[DFT (r2SCAN)] orthorhombic Fe5Si3 in Pbam, no. 55: Fe–Si nearest-neighbor distance = 2.35 angstrom, dNN(Fe–Fe) = 2.44 angstrom
[DFT (r2SCAN)] monoclinic Ag5PmBa2S6 in C2/m, no. 12: Ag–S nearest-neighbor distance = 2.40 angstrom, Pm–S nearest-neighbor distance = 2.85 angstrom, Ba–S nearest-neighbor distance = 3.17 angstrom
[DFT (r2SCAN)] orthorhombic RhPdLi2F8 in Cmmm, no. 65: per-atom electron population of the occupied Pd(4d) states = 8.0, Pd 4d-band center vs. VBM (occupied states) = -3.46 eV, per-atom electron population of the occupied Rh(4d) states = 7.0, Rh 4d-band center vs. VBM (occupied states) = -2.05 eV, per-atom electron population of the occupied F(2p) states = 5.6, F 2p-band center vs. VBM (occupied states) = -4.45 eV
[hybrid DFT (HSE06)] monoclinic PaNa2Po3 in C2/m, no. 12: theoretical Eg^dir = 2.05 eV
[r2SCAN+rVV10] monoclinic Rh2PtTl2Se6 in C2/m, no. 12: mean Bader effective charge QB of Tl = 0.59 e, mean Bader effective charge QB of Pt = 0.18 e, mean Bader effective charge QB of Rh = 0.35 e, mean Bader effective charge QB of Se = -0.34 e
[r2SCAN+rVV10] triclinic C18H24N2O4Pd in P-1, no. 2: me* = 24.00 mₑ
[r2SCAN+rVV10] trigonal SnPb2Cs3Cl9 in P-3m1, no. 164: me* = 0.34 mₑ
[hybrid DFT (HSE06)] orthorhombic TaCoTe5 in Cmcm, no. 63: theoretical energy band gap = 0.0 eV
[DFT (r2SCAN)] monoclinic SrCCl in C2/m, no. 12: dNN(C–C) = 1.25 angstrom, Sr–C nearest-neighbor distance = 2.78 angstrom, Sr–Cl nearest-neighbor distance = 2.93 angstrom
[DFT (r2SCAN)] orthorhombic AuYSe2 in Ama2, no. 40: effective mass of electrons along the crystallographic a axis = 0.22 mₑ, electron effective mass along b = 0.26 mₑ, effective electron mass in the c direction = 6.8 mₑ
[r2SCAN+rVV10] C18H26N4O10S2 in P-1: mean C Bader volume = 9.6 Å³, mean H Bader volume = 4.3 Å³, mean O Bader volume = 17.3 Å³, mean N Bader volume = 13.3 Å³, mean S Bader volume = 3.6 Å³
[DFT (r2SCAN)] rhombohedral YGdO2 in R-3m, no. 166: Fermi-level density of states = 0.21 per eV per atom
[hybrid DFT (HSE06)] monoclinic MgAg2Li2F6 in C2/m, no. 12: theoretical Eg^dir = 4.30 eV, theoretical band gap with SOC = 4.06 eV
[r2SCAN+rVV10] Pb4SnTeS4 in R3m: in-plane (ab) electron effective mass = 0.18 mₑ, effective electron mass in the c direction = 0.17 mₑ
[DFT (r2SCAN)] tetragonal Mg5La4Sr in P4/mmm, no. 123: net magnetization = 0.0 μ_B/atom
[DFT (r2SCAN)] Pd9Sb2Te in P4/mmm: mean Pd Bader volume = 16.0 Å³, mean Sb Bader volume = 17.0 Å³, mean Te Bader volume = 20.4 Å³
[r2SCAN+U+rVV10] rhombohedral MoLi2Cl6 in R-3, no. 148: effective density of states for holes at T = 300 K = 2.7e+20 cm⁻³, E(VB) − E(VB−1) in the spin channel of the valence-band maximum = 0.25 eV, energy distance to the opposite-spin VBM = 0.69 eV
[DFT (r2SCAN)] Li5MnH8 in Cmmm: mean Li Bader volume = 3.5 Å³, mean Mn Bader volume = 11.2 Å³, mean H Bader volume = 11.8 Å³
[DFT (r2SCAN)] hexagonal NiNbP2 in P63/mmc, no. 194: reflectance at a wavelength of 450 nm = 37 %, reflectance at a wavelength of 550 nm = 50 %, reflectance at a wavelength of 633 nm = 47 %, reflectance at a wavelength of 650 nm = 47 %
[DFT (r2SCAN)] M-Nb2O5 in I4/mmm: non-SOC r2SCAN band gap = 1.99 eV [experimental value: Nb2O5 (phase not stated): band gap = 3.48 eV]
[DFT (r2SCAN)] RbIn(SeO4)2 in R-3: mean Bader effective charge QB of Rb = 0.91 e, mean Bader effective charge QB of In = 2.12 e, mean Bader effective charge QB of Se = 2.99 e, mean Bader effective charge QB of O = -1.13 e
[r2SCAN+U+rVV10] TlMnInI4 in P21/m: In 5s-band center vs. VBM (occupied states) = -2.68 eV, per-atom electron population of the occupied In(5p) states = 0.9, per-atom electron population of the occupied I(5p) states = 5.4, I 5p-band center vs. VBM (occupied states) = -1.88 eV
[r2SCAN+rVV10] monoclinic SnLa6Te5 in C2/m, no. 12: PDOS(EF) of lanthanum 5d orbitals per eV per atom of La = 0.76, PDOS(EF) of lanthanum 4f orbitals per eV per atom of La = 0.16, PDOS(EF) of tin 5s orbitals per eV per atom of Sn = 0.003, PDOS(EF) of tin 5p orbitals per eV per atom of Sn = 0.15, PDOS(EF) of tellurium 5s orbitals per eV per atom of Te = 0.003, PDOS(EF) of tellurium 5p orbitals per eV per atom of Te = 0.064
[DFT (r2SCAN)] CaCo4B4 in P42/n: ρλ along the worst axis = 83.0 ×10⁻¹⁶ Ω m², spin polarization of the current = -11 %